DFT results

Sc2InY2N5 in I4mm; HSE; density: 5.815 g/cc; nearest-neighbor distance averaged over all atoms: 2.277 Å; unit cell dimension a: 3.325 Å; unit-cell parameter c: 23.38 Å; Y-site bond length averaged over the 6 nearest neighbours: 2.357 Å
Ti3CoIr2Al6 in Cmmm, at 20 GPa; HSE; mean atomic volume: 13.0 Å3/atom